Calculated properties

An O atom (bonded to 3 In and 1 Ga; to 3 In without the defect; 2.71 Å from the defect) at interstitial H (charge +1; as a hydroxyl; nearest metals Zn at 2.3 Å, Ga at 2.5 Å, Ga at 2.6 Å, In at 2.6 Å and In at 2.9 Å) in amorphous indium gallium zinc oxide with an atomic ratio of In:Ga:Zn = 2:1:3 was studied in HSE06 on r2SCAN geometries (remark: such values missed their lab check; a learned potential made the glass), where its quadrupole coupling C_Q of ¹⁷O equals 1.76 MHz.
Within r2SCAN+rVV10, a single Si adatom on uncoated GaAs(110) (remark: the adatom is metastable, as it's lower once it enters or rearranges the surface) is found to have a distance to the nearest As atom (at its lowest site) of 2.47 Å, a height above the clean surface's outermost atom (at its lowest site) of 0.78 Å, a Bader charge (at its lowest site) of 0.17 e and a magnitude of its Hirshfeld spin moment (at its lowest site) of 0.00 μB.
a shorted capacitor of polar (Pca21) Hf0.5Zr0.5O2 (001) between Ag(111) electrodes (8 cation planes thick, ordered alloy, fcc Ag strained to fit the film, abrupt single-domain model, polarization counted from cubic fluorite, polarized from bottom to top, with one O moved from the film's outermost layer into the electrode at the bottom interface, one per 79 Å², neutral cell, planes counted from the interface that the polarization points away from) was studied in r2SCAN+rVV10 (remark: not checked against measurements), where its defect-induced band shift relative to the Fermi level in cation plane 7 equals 0.01 eV and its defect-induced band shift relative to the Fermi level in cation plane 8 equals -0.01 eV.
the reactant complex of the gas-phase protolysis Al(CH3CH(CH3)O)(CH3)2 + PH3 → Al(CH3CH(CH3)O)(CH3)(PH2) + CH4 (multiplicity = 1) was studied in ωB97X-D3(BJ), where its Al-C distance (bond that the reaction breaks) equals 1.96 Å, its Al-C Mayer bond order (bond that the reaction breaks) equals 1.08, its H-P distance (bond that the reaction breaks) equals 1.41 Å, its H-P Mayer bond order (bond that the reaction breaks) equals 0.97, its Al-P distance (bond that the reaction forms) equals 2.58 Å and its Al-P Mayer bond order (bond that the reaction forms) equals 0.39.